DFT results

* rhombohedral Pt3S4O2 (space group R3): HSE06+D3(BJ) me* 0.49 m0
* trigonal CaInAlCl6 (space group P312): DFT-r2SCAN me* 0.86 m0
* trigonal Pb3Hf2SnO9 (space group P3m1): DFT-PBEsol me* 0.35 m0
* monoclinic Mg3BiI3 (space group Pm): DFT (LDA) me* 0.19 m0
* trigonal Al2BP2As (space group P3m1): DFT-PBEsol me* 0.34 m0
* rhombohedral ordered Hg0.75Zn0.25S (space group R3m): DFT-r2SCAN (remark: doubtful: the gap is so narrow that the bands may be inverted) me* 0.04 m0
* trigonal NaInS2 (space group P-3m1): DFT-r2SCAN me* 0.53 m0
* orthorhombic LiSb3O4I2 (space group Amm2): AK13 me* 0.53 m0
* trigonal ordered Pb2CdSe2.5Te0.5 (space group P-3m1): DFT (LDA) (remark: doubtful: the gap is so narrow that the bands may be inverted) me* 0.14 m0
* orthorhombic ordered Sc0.5In0.5N (space group Pmma): DFT-PBEsol me* 0.24 m0
* cubic ZrPtGe (space group F-43m): DFT (LDA) me* 1.10 m0
* monoclinic Hg3Se2Te (space group C2): M11-L me* 0.24 m0
* triclinic Mg2Zn4Se4STe (space group P1): DFT-r2SCAN me* 0.16 m0
* BiSb3Te4I4 (space group P3m1): rVV10 me* 0.48 m0
* CsGeO6I (space group P312): DFT-HSE06 me* 0.56 m0
* trigonal MgThI6 (space group P-31m): r2SCAN+D3(BJ) me* 1.13 m0